Simulation summary

InGaZnO4 (amorphous, quench rate = 270 K/ps), Ga atom (bonded to 4 O; 3.88 Å from the defect) at interstitial H (charge -1; as a hydroxyl; nearest metals Zn at 2.4 Å, Zn at 2.4 Å, In at 2.5 Å, Ga at 2.6 Å and In at 2.6 Å)
functional: r2SCAN meta-GGA
remark: such values missed their lab check; a learned potential made the glass; metals trap two of the electrons, and in HSE06 such forms are almost never as stable as charge +1
C_Q(⁷¹Ga): -22.6 MHz
electric field gradient asymmetry parameter: 0.39

amorphous Ga2O3, Ga atom (bonded to 5 O at 1.89 to 1.95 Å), defect-free, quenched sample 1
functional: LAK on r2SCAN geometries
remark: such values missed their lab check; a learned potential made the glass
C_Q(⁷¹Ga): 12.5 MHz